{"formula": "amorphous InGaZnO4", "case": "O atom (bonded to 1 In, 1 Ga and 2 Zn; 3.99 Å from the defect) at interstitial H (charge -1; as a hydroxyl; nearest metals In at 2.5 Å, Ga at 2.6 Å, Ga at 2.7 Å, In at 2.8 Å and Ga at 2.9 Å)", "xc": "LAK on r2SCAN geometries", "remark": "such values missed their lab check; a learned potential made the glass; metals trap two of the electrons, and in HSE06 such forms are almost never as stable as charge +1", "nuclear quadrupole coupling constant C_Q of ¹⁷O [MHz]": -2.48}
{"formula": "isobutane adsorbed on α-cristobalite SiO2(101) with 4.9 single silanols per nm²", "case": "coverage 0.61 per nm², intact", "xc": "r2SCAN+rVV10", "net Bader charge of the adsorbate [e]": 0.01, "change in vacuum level on adsorption [eV]": -0.02}
{"formula": "hydroxylated monoclinic HfO2(-111) at 2.3 terminal and 2.3 bridging OH per 100 Å², after adsorbing 4.6 HCl per 100 Å²", "case": "removal of one surface atom as H2O(g), 1.31 nm² cell", "xc": "r2SCAN+rVV10", "remark": "not checked against measurements; an upper bound", "energy required for removal at the least strongly held site found, any ligands being taken from the surface [eV]": 1.60}
{"formula": "Si(111) with one H bonded to every outermost Si atom", "case": "etch step H2O2(g) → H2O (near the surface, with no covalent bond to it) + O (on its neighbour Si and the site's own Si), with the surface's Si-Si (the named bond) parted (the first reaction of H2O2 near the Si-Si back bond of (*Si)2Si(OH)2; once the site has reacted with 1 H2O), 1.15 nm² cell", "xc": "HSE06-D3(BJ)//r2SCAN+rVV10", "remark": "r2SCAN+rVV10 missed its lab check on barriers; another bond may react more easily", "activation energy E_a, referenced to the adsorbed state [eV]": 0.98, "transition-state energy relative to the separated reactants [eV]": 0.48, "barrier height for the reverse reaction [eV]": 5.85}
{"formula": "bare TiN(100) surface", "case": "reaction [C5H9O2]* + Ru(EtCp)2 → EtCp* + [C5H9O2]Ru(EtCp)* (Ru(EtCp)2 = bis(ethylcyclopentadienyl)ruthenium) at a full inhibitor layer of pivalic acid (bound by tBuCOOH → C5H9O2* + ½ H2; 3.9 per nm²), less one molecule per cell,, 1.78 nm² cell", "xc": "rev-vdW-DF2//r2SCAN+rVV10", "remark": "not checked against measurements; a lower path may exist; a structure isn't fully relaxed; from a constrained structure, not a true saddle; its electronic state is in doubt", "activation energy E_a referenced to the adsorbed state [eV]": 7.60}
{"formula": "gas-phase dissociative ionization e⁻ + RuMeCl2 → RuCl2 + CH3⁺ + 2 e⁻", "xc": "r2SCAN-D4//ωB97X-D3(BJ)", "remark": "not checked against measurements", "0 K thermochemical limit for the reaction [eV]": 12.11}
{"formula": "clean (010)-oriented NiSi surface (Pnma convention, b shorter than a and c)", "case": "C atom (bonded to 2 H, C and Ga; one of 2 alike) of intact adsorbed GaEt3, coverage 0.89 per nm²", "xc": "r2SCAN ΔSCF on r2SCAN+rVV10 geometries", "remark": "its lab check passed, but had no case like this; the thin slab distorts; the surface is metastable, as it has a lower form; partly dissociated, with a bond stretched by over 18%; at best metastable, as a reacted form is lower", "E_B(C 1s) (E_F = 0, calibrated to one experimental line) [eV]": 283.38}
{"formula": "gaseous SiCl2(NMe2)2", "case": "name: dichlorobis(dimethylamino)silane", "xc": "r2SCAN-D4//ωB97X-D3(BJ)", "remark": "not checked against measurements", "vertical IE [eV]": 8.15, "adiabatic ionization energy [eV]": 7.55}
{"formula": "bare (0001) face of ruthenium", "case": "reaction [C5H7N2]* + Ru(tmm)(CO)3 → [C5H7N2]Ru(tmm)(CO)2* + CO (Ru(tmm)(CO)3 = tricarbonyl(trimethylenemethane)ruthenium) at a full inhibitor layer of 1,3-dimethylimidazol-2-ylidene (bound by IMe → C5H7N2* + ½ H2; 3.8 per nm²), less one molecule per cell,, 1.57 nm² cell", "xc": "optB88-vdW//r2SCAN+rVV10", "remark": "not checked against measurements; the top may be a constrained point on the way into the layer", "transition-state energy relative to the separated reactants [eV]": 1.08}
{"formula": "Al-for-Ni substitution at the Σ5 (210)[001] STGB of fluorite NiSi2", "case": "one solute atom per 1.30 nm²", "xc": "PBEsol", "remark": "not checked against measurements; the fracture surfaces are metastable; the cut leaves faces that lie above the crystal's plain ones", "Rice-Wang strengthening energy per solute atom (positive = strengthening, negative = embrittling), solute in its most stable site on either fracture surface [eV]": -0.98}
{"formula": "monoclinic β polymorph of Ga2O3 (C2/m) with O-site I doping (site fraction 2.78%, dopant density 1.6×10²¹/cm³)", "case": "periodic array of neutral dopants, site beside 3 Ga (1 of them tetrahedral), at the undoped r2SCAN lattice, no spin-orbit coupling", "xc": "LAK on r2SCAN geometries", "remark": "not checked against measurements; forms that distort the whole host were lower", "number of free electrons per dopant atom": 1}
{"formula": "NH3 adlayer on the Mo(321) surface", "case": "1.11 nm² cell", "xc": "rev-vdW-DF2", "electron work function at a surface coverage of 0.9 nm⁻² [eV]": 3.75, "layer-averaged Bader charge of the adsorbates at a surface density of 0.9 nm⁻² [e]": 0.05, "electron work function at a surface coverage of 3.6 nm⁻² [eV]": 2.58, "layer-averaged Bader charge of the adsorbates at a surface density of 3.6 nm⁻² [e]": -0.03, "electron work function at a surface coverage of 5.4 nm⁻² [eV]": 2.44, "layer-averaged Bader charge of the adsorbates at a surface density of 5.4 nm⁻² [e]": -0.07}